Computed values

SevenNet-0 (machine-learned potential) gives Fe$_{3}$Ir in #223 a shear modulus (Hill average) of 31.22 GPa, a Young's modulus (Hill average) of 89.67 GPa, an elastic constant C11 of 338.1 GPa, an elastic constant C12 of 181.6 GPa, an elastic constant C44 of 14.99 GPa and a Poisson's ratio (Hill average) of 0.436.

PET-OMat-S (machine-learned potential) predicts that In3AlAs3Sb in Pmm2 has a formation energy of -0.23 eV/atom.